Task: estimate the optB86b-vdW result for the Vac_N⁰ defect (next to 1 Ge and 3 Zr) in Ge2N8SiZr3 (Imm2) (28-atom supercell, referenced to the pure elements) (remark: doubtful: it includes the strain energy of another functional's geometry).
Answer: defect formation enthalpy ΔHf 2.54 eV